Ba2Au6Ga [P-3m1] was studied in DFT-r2SCAN, where its principal EFG component Vzz at the Ba site equals -3.00 ×10²¹ V/m², its EFG asymmetry parameter η at the Ba site equals 0.00, its absolute value of eQV_zz/h at the barium nucleus equals 17.1 MHz, its highest NQR transition frequency for Ba equals 8.55 MHz, its principal EFG component Vzz at the Ga site equals -0.65 ×10²¹ V/m² and its EFG asymmetry parameter η at the Ga site equals 0.00.
Within DFT-r2SCAN, SrZnO2 [I-42d] (remark: elastically unstable) is found to have a C11 of 232 GPa, a C12 of 95.0 GPa, a C13 of 70.6 GPa, a C33 of 78.7 GPa, a C44 of 30.8 GPa and a C66 of -35.7 GPa.
CaY2Cu2AgIn3 [Amm2, orthorhombic] was studied in DFT-r2SCAN, where its G equals 36.6 GPa, its tensile modulus equals 93.7 GPa, its Poisson ratio equals 0.28, its density equals 6.68 g/cc, its modulus of hydrostatic compression equals 70.9 GPa and its universal anisotropic index equals 1.3.
PdRh2Se4 [C2/m, monoclinic] was studied in DFT-r2SCAN, where its C_abs/V of a small sphere in water (400–700 nm) equals 19 μm²/μm³ and its C_abs/V of a small sphere in water (700–1350 nm) equals 6.0 μm²/μm³.
Ba2Cu5Zn5 [Pmmm] was studied in DFT-r2SCAN, where its width of the hyperbolic region equals 0.00 eV and its absorptive part ε2 of the interband dielectric function averaged from 800 to 2500 nm equals 37.
Ta5GeB2 [I4/mcm] was studied in DFT-r2SCAN, where its mean Bader basin volume V_Bader of Ta equals 14.6 Å3, its mean Bader basin volume V_Bader of Ge equals 18.0 Å3 and its mean Bader basin volume V_Bader of B equals 11.1 Å3.
Within DFT-r2SCAN, MgRuRhSn [F-43m, cubic] is found to have a density of states at the Fermi energy of 0.30 per eV per atom.
Within DFT-r2SCAN, Ti2RhIn [P4/mmm, tetragonal] is found to have a L* (CIELAB colour) of 77, a color coordinate a* of 3, a yellowness (b*) of 0.00 and a C* (CIELAB color) of 3.
Sr2ZnGa3Ge4 [P-4m2, tetragonal] was studied in DFT-r2SCAN, where its cell volume per atom equals 21.4 Å3/atom.
Within DFT-r2SCAN, YbSn(PO4)2 [C2/c, monoclinic] is found to have an E_f of -2.52 eV atom⁻¹.
La8Ru2Rh3 [C2/m, monoclinic] was studied in DFT-r2SCAN, where its ρλ along the worst axis equals 32.3 ×10⁻¹⁶ Ω m².
LaCo6Si4 [P-6m2, hexagonal] was studied in DFT-r2SCAN, where its C11 equals 303 GPa, its C12 equals 94.6 GPa, its C13 equals 114 GPa, its C33 equals 289 GPa and its C44 equals 115 GPa.
Ca2RuGa2 [Immm, orthorhombic] was studied in DFT-r2SCAN, where its ħω_p (intraband, unscreened) equals 4.19 eV, its minimum principal-axis bare plasma energy ħω_p,min equals 2.67 eV, its first (lowest) plasmon energy equals 13.47 eV, its plasmonic quality factor −ε1/ε2 at 633 nm equals 0.39, its solar absorptance αs (opaque) equals 44 % and its visible light transmittance of a 10 nm film equals 34 %.
Within r2SCAN + spin-orbit coupling, AuAl5S8 [F-43m, cubic] is found to have a VB spin splitting of 54 meV and a spin splitting of the conduction band of 0.00 meV.
Pb2Cm2O7 [Fd-3m, cubic] was studied in DFT-r2SCAN, where its formation energy relative to the convex hull equals 0.0 meV atom⁻¹, its E_coh equals 5.21 eV atom⁻¹, its density equals 10.6 g/cc, its net magnetic moment equals 0.00 μB per formula unit and its DFT+SOC formation energy equals -2.141 eV atom⁻¹.
SrAg2SnSe3S [P1, triclinic] was studied in r2SCAN+rVV10, where its principal EFG component Vzz at the S site equals 11.2 ×10²¹ V/m², its EFG asymmetry parameter η at the S site equals 0.68, its absolute value of eQV_zz/h at the sulfur nucleus equals 18.7 MHz and its highest NQR transition frequency for S equals 10.1 MHz.